reaction MoCp(CO)* → Mo(CO)* + (Cp)* on Mo(111) by r²SCAN+rVV10//rev-vdW-DF2 (remark: the same calculation in rev-vdW-DF2 missed its lab check) -> E_a from the adsorbed reactant 0.74 eV
loss of one H atom from adsorbed CCHCHCHCCHC to the Ru(10-11) surface, leaving CCHCCHCHCC* and H* by r²SCAN+rVV10//rev-vdW-DF2 (remark: the same calculation in rev-vdW-DF2 missed its lab check) -> E_a from the adsorbed reactant 0.88 eV
the reaction CHCH(C)O* → CHCHO* + C* on Ir(211) by r²SCAN+rVV10//rev-vdW-DF2 (remark: the same calculation in rev-vdW-DF2 missed its lab check) -> E_a from the adsorbed reactant 0.63 eV
CH3CH2CH2* ⟶ CH3CH2CH* + H* at the Ni-terminated (100) facet of δ-phase Ni2Si (lattice constants b < a < c) by RPBE//rev-vdW-DF2 -> E_a from the adsorbed reactant 0.75 eV
the reaction Mo(N(CH3)2)4* → Mo(N(CH3)2)3* + N(CH3)2* on Si-terminated tetragonal MoSi2(112) precovered with 15.7 Si per nm², 1.65 nm² cell by rev-vdW-DF2 (remark: this method missed its lab check on clean surfaces' barriers; the surface itself rearranges; the layer rearranges into a lower form than its reference; an adsorbed state may be short-lived; the barrier may be too high, as the path starts above the reactants' lowest state; the search may have missed a lower arrangement of the layer; the layer is metastable) -> E_a from the adsorbed reactant 0.66 eV
elementary step CH* -> C* + H* on the Rh(211) surface by RPBE//rev-vdW-DF2 -> E_a from the adsorbed reactant 0.77 eV
loss of one H atom from adsorbed AlH3 to the Al/Ni-terminated NiAl(110) surface, leaving AlH2* and H* by optB88-vdW//rev-vdW-DF2 (remark: the same calculation in rev-vdW-DF2 missed its lab check) -> E_a from the adsorbed reactant 0.11 eV, E_TS − E(gas-phase reactant) -1.91 eV